1. e + TiCl₃(O₂CH) → Cl + TiCl₂(O₂CH)+ + 2e (dissociative ionization, gas phase): CCSD(T)//ωB97X-D3(BJ) (remark: not checked against measurements; some of this molecule's thresholds have a large triples correction) 0 K thermochemical threshold energy 11.56 eV